First-principles data

Crystal	Space group	System	Theory	Remark	Core-level O 1s binding-energy shift (relative to the same site in the perfect crystal) [eV]	Core-level O 1s binding-energy shift (relative to the mean over O's sites in the perfect crystal) [eV]
monoclinic InGaZnO4	P2/m, #10	gallium–nitrogen complex (Ga_Zn–N_O), Ga and Zn ordered in rows, charge 0, on the O site with 2 Ga at 1.89 to 1.90 Å and 2 Zn at 1.99 to 2.34 Å, atom: O with 1 Ga at 2.00 Å and 3 In at 2.17 to 2.19 Å, 2.0 Å from the defect	HSE06 ΔSCF on r²SCAN geometries	such values missed their lab check	0.07	-0.17